Computed values

GGA-PBE predicts that a (001) film of CdIn2 (about 8 Å thick ({111} on the underlying cubic axes), with Al for the outermost In) (remark: doubtful: the k-mesh, or the interpolation on it, may be too coarse) has a N(E) within ~0.2 eV of EF of 0.742 states/eV per atom.
LDA predicts that Cr1 Mo3 N4 (P6̄m2) (remark: doubtful) has a N(E) within ~0.2 eV of EF of 0.543 states/eV per atom.